Calculated properties

crystal & symmetry & case & functional & remark & log₁₀ solubility of F (F/host atomic ratio) at 100 °C & log₁₀ solubility of F (F/host atomic ratio) at 400 °C & log₁₀ solubility of F (F/host atomic ratio) at 800 °C \\
\hline
TaB2 & P6/mmm & interstitial F, under 1 bar of F2, if no compound forms & PBEsol on rescaled r2SCAN geometries & not checked against measurements; the real crystal is probably full of vacancies, unlike this ideal one & -52.5 & -31.1 & -21.2 \\